We ran PBEsol on Ga substituting for Ti in TiCu2Al [Fm-3m] (25% Ga) and found that its density of states within about 0.4 eV of the Fermi level is 0.430 states/eV per atom.

We ran PET-MAD-S 1.6 (machine-learned potential) on the point defect Cd_Pt in A15 V₃Pt [No. 223] (1 in 8) and found that its substitution energy is 3.19 eV.

We ran HSE06 on the neutral point defect V_S (site 6 of 8) in trigonal ordered Cd₀.₁₂₅Hg₀.₃₇₅Zn₀.₅S [No. 156] (48-atom cell) and found that its computed widest gap near the Fermi level is 1.224 eV and its computed gap between filled and empty levels is 1.224 eV.

When the point defect Zn_Si (next to 1 Ge, 4 Mo, 4 Si and 1 W) in orthorhombic W₂MoGe₃Si₃ [No. 42] (1 in 12) is calculated with PET-MAD-S 1.6 (machine-learned potential), the substitution energy is 1.05 eV.